DFT results

At the DFT-r2SCAN level, Co8MnSc3 in #160 shows a number of electrons in occupied 3d states per Sc atom of 2.0, a centre of gravity of the occupied Sc 3d states with respect to the Fermi energy of -2.31 eV, a number of electrons in occupied 3d states per Mn atom of 5.6, a centre of gravity of the occupied Mn 3d states with respect to the Fermi energy of -2.79 eV, a number of electrons in occupied 3d states per Co atom of 7.8 and a centre of gravity of the occupied Co 3d states with respect to the Fermi energy of -2.65 eV.

According to r²SCAN+rVV10, Sc4PBr6 in Pbam has a number of electrons in occupied 3d states per Sc atom of 1.8, a centre of gravity of the occupied Sc 3d states with respect to the Fermi energy of -3.19 eV, a number of electrons in occupied 3p states per P atom of 4.0, a centre of gravity of the occupied P 3p states with respect to the Fermi energy of -3.85 eV, a number of electrons in occupied 4p states per Br atom of 5.4 and a centre of gravity of the occupied Br 4p states with respect to the Fermi energy of -5.10 eV.

According to DFT-r2SCAN, Ba2Mg4InSi3 in P-4m2 has a number of electrons in occupied 3p states per Si atom of 4.1 and a centre of gravity of the occupied Si 3p states with respect to the Fermi energy of -1.75 eV.

According to DFT-r2SCAN, Ga2Sn3 in #167 has a number of electrons in occupied 4s states per Ga atom of 1.3, a centre of gravity of the occupied Ga 4s states with respect to the Fermi energy of -5.89 eV, a number of electrons in occupied 4p states per Ga atom of 2.0, a centre of gravity of the occupied Ga 4p states with respect to the Fermi energy of -3.99 eV, a number of electrons in occupied 5s states per Sn atom of 1.5 and a centre of gravity of the occupied Sn 5s states with respect to the Fermi energy of -6.61 eV.

According to r²SCAN+rVV10, CaSbTe2 in #123 has a number of electrons in occupied 5p states per Te atom of 4.7 and a centre of gravity of the occupied Te 5p states with respect to the Fermi energy of -3.23 eV.

At the DFT-r2SCAN level, LaYZn2Ga2 in P3m1 shows a number of electrons in occupied 5d states per La atom of 2.4, a centre of gravity of the occupied La 5d states with respect to the Fermi energy of -2.01 eV, a number of electrons in occupied 4f states per La atom of 0.1, a centre of gravity of the occupied La 4f states with respect to the Fermi energy of -1.51 eV, a number of electrons in occupied 4d states per Y atom of 2.2 and a centre of gravity of the occupied Y 4d states with respect to the Fermi energy of -2.43 eV.

According to DFT-r2SCAN, AgCHf3 in #63 has a number of electrons in occupied 5d states per Hf atom of 3.0, a centre of gravity of the occupied Hf 5d states with respect to the Fermi energy of -2.26 eV, a number of electrons in occupied 4d states per Ag atom of 9.6, a centre of gravity of the occupied Ag 4d states with respect to the Fermi energy of -5.62 eV, a number of electrons in occupied 2p states per C atom of 3.4 and a centre of gravity of the occupied C 2p states with respect to the Fermi energy of -3.48 eV.

At the DFT-r2SCAN level, C2MgSc4Se in #187 shows a number of electrons in occupied 3d states per Sc atom of 1.7, a centre of gravity of the occupied Sc 3d states with respect to the Fermi energy of -2.51 eV, a number of electrons in occupied 2p states per C atom of 3.6, a centre of gravity of the occupied C 2p states with respect to the Fermi energy of -2.27 eV, a number of electrons in occupied 4p states per Se atom of 4.7 and a centre of gravity of the occupied Se 4p states with respect to the Fermi energy of -3.91 eV.

At the DFT-r2SCAN level, AlCuN2Ti4 in #187 shows a number of electrons in occupied 2p states per N atom of 4.1 and a centre of gravity of the occupied N 2p states with respect to the Fermi energy of -5.49 eV.

At the DFT-r2SCAN level, Pt3Bi2Te2 in C2/m shows a number of electrons in occupied 5d states per Pt atom of 9.0, a centre of gravity of the occupied Pt 5d states with respect to the Fermi energy of -3.53 eV, a number of electrons in occupied 6s states per Bi atom of 1.9, a centre of gravity of the occupied Bi 6s states with respect to the Fermi energy of -11.13 eV, a number of electrons in occupied 6p states per Bi atom of 3.0 and a centre of gravity of the occupied Bi 6p states with respect to the Fermi energy of -3.57 eV.

According to r²SCAN+rVV10, CsLa3CCl6 in C2/m has a number of electrons in occupied 5p states per Cs atom of 6.0, a cesium 5p band centre (filled states only, valence band top at zero) of -10.59 eV, a number of electrons in occupied 5d states per La atom of 1.7, a lanthanum 5d band centre (filled states only, valence band top at zero) of -4.17 eV, a number of electrons in occupied 4f states per La atom of 0.2 and a lanthanum 4f band centre (filled states only, valence band top at zero) of -3.93 eV.

At the r²SCAN+rVV10 level, C11H17Br2N3Zn in #2 shows a number of electrons in occupied 2p states per C atom of 2.9, a carbon 2p band centre (filled states only, valence band top at zero) of -5.10 eV, a number of electrons in occupied 4p states per Br atom of 5.7 and a bromine 4p band centre (filled states only, valence band top at zero) of -0.73 eV.

According to DFT-r2SCAN, CoCuInZr in #216 has a number of electrons in occupied 4d states per Zr atom of 3.3, a centre of gravity of the occupied Zr 4d states with respect to the Fermi energy of -2.48 eV, a number of electrons in occupied 3d states per Co atom of 7.8, a centre of gravity of the occupied Co 3d states with respect to the Fermi energy of -2.39 eV, a number of electrons in occupied 3d states per Cu atom of 9.7 and a centre of gravity of the occupied Cu 3d states with respect to the Fermi energy of -3.62 eV.

According to r²SCAN+U, F3Mn8O13 in #1 has a number of electrons in occupied 3d states per Mn atom of 4.8, a centre of gravity of the occupied Mn 3d states with respect to the Fermi energy of -4.52 eV, a number of electrons in occupied 2p states per O atom of 4.9, a centre of gravity of the occupied O 2p states with respect to the Fermi energy of -3.74 eV, a number of electrons in occupied 2p states per F atom of 5.6 and a centre of gravity of the occupied F 2p states with respect to the Fermi energy of -5.84 eV.

According to r²SCAN+rVV10, C8H14N4NiO8 in C2/c has a number of electrons in occupied 3d states per Ni atom of 8.3, a nickel 3d band centre (filled states only, valence band top at zero) of -1.15 eV, a number of electrons in occupied 2p states per C atom of 2.3, a carbon 2p band centre (filled states only, valence band top at zero) of -5.74 eV, a number of electrons in occupied 2p states per O atom of 4.9 and an oxygen 2p band centre (filled states only, valence band top at zero) of -4.18 eV.

At the DFT-r2SCAN level, NaO5VZr in #15 shows a number of electrons in occupied 4d states per Zr atom of 1.7, a zirconium 4d band centre (filled states only, valence band top at zero) of -3.08 eV, a number of electrons in occupied 3d states per V atom of 2.9, a vanadium 3d band centre (filled states only, valence band top at zero) of -3.79 eV, a number of electrons in occupied 2p states per O atom of 4.9 and an oxygen 2p band centre (filled states only, valence band top at zero) of -2.41 eV.

At the DFT-r2SCAN level, Al4Pd3Y2Zn in #115 shows a number of electrons in occupied 3p states per Al atom of 2.4 and a centre of gravity of the occupied Al 3p states with respect to the Fermi energy of -2.80 eV.

According to DFT-r2SCAN, Pd4CuAl in C2/m has a number of electrons in occupied 4d states per Pd atom of 9.4, a centre of gravity of the occupied Pd 4d states with respect to the Fermi energy of -2.85 eV, a number of electrons in occupied 3d states per Cu atom of 9.7, a centre of gravity of the occupied Cu 3d states with respect to the Fermi energy of -2.32 eV, a number of electrons in occupied 3p states per Al atom of 2.0 and a centre of gravity of the occupied Al 3p states with respect to the Fermi energy of -4.29 eV.

According to DFT-r2SCAN, Ni6Pt6Y in #71 has a number of electrons in occupied 4d states per Y atom of 2.1, a centre of gravity of the occupied Y 4d states with respect to the Fermi energy of -3.37 eV, a number of electrons in occupied 3d states per Ni atom of 8.7, a centre of gravity of the occupied Ni 3d states with respect to the Fermi energy of -2.34 eV, a number of electrons in occupied 5d states per Pt atom of 9.1 and a centre of gravity of the occupied Pt 5d states with respect to the Fermi energy of -3.41 eV.

At the r²SCAN+rVV10 level, As2SnTe4 in #63 shows a number of electrons in occupied 4p states per As atom of 3.0, a centre of gravity of the occupied As 4p states with respect to the Fermi energy of -4.22 eV, a number of electrons in occupied 5s states per Te atom of 1.9, a centre of gravity of the occupied Te 5s states with respect to the Fermi energy of -11.13 eV, a number of electrons in occupied 5p states per Te atom of 4.1 and a centre of gravity of the occupied Te 5p states with respect to the Fermi energy of -2.72 eV.

At the r²SCAN+rVV10 level, Au2BaGeS2Se2 in #5 shows a number of electrons in occupied 5p states per Ba atom of 6.0, a barium 5p band centre (filled states only, valence band top at zero) of -13.49 eV, a number of electrons in occupied 5d states per Au atom of 9.6, a gold 5d band centre (filled states only, valence band top at zero) of -3.65 eV, a number of electrons in occupied 4s states per Ge atom of 1.3 and a germanium 4s band centre (filled states only, valence band top at zero) of -10.61 eV.

At the r²SCAN+rVV10 level, Ac2Se6Tl2Zr in #12 shows a number of electrons in occupied 4d states per Zr atom of 2.6, a number of electrons in occupied 4p states per Se atom of 4.6 and a selenium 4p band centre (filled states only, valence band top at zero) of -2.07 eV.

According to DFT-r2SCAN, CaZnIrO5 in C2/c has a number of electrons in occupied 3d states per Zn atom of 9.9, a zinc 3d band centre (filled states only, valence band top at zero) of -5.08 eV, a number of electrons in occupied 5d states per Ir atom of 6.0, an iridium 5d band centre (filled states only, valence band top at zero) of -5.00 eV, a number of electrons in occupied 2p states per O atom of 5.0 and an oxygen 2p band centre (filled states only, valence band top at zero) of -3.22 eV.

At the r²SCAN+U level, As2FeO7 in #5 shows a number of electrons in occupied 2p states per O atom of 4.9 and a centre of gravity of the occupied O 2p states with respect to the Fermi energy of -2.75 eV.